DFT results

formula	system	functional	remark	energy of the final state with respect to the neutral passivated site alone and a free NH3 molecule [eV]
a Si dangling bond (backed by two O and one Si) near the interface of SiO2 on Si(110)	1.4 Å into the amorphous SiO2 from interface 1, total charge 0, reaction: Si-H + NH3 → Si-NH2 + H2	DFT-r2SCAN	one path at one site in one model; an end point may not be fully relaxed; not checked against measurements	-0.39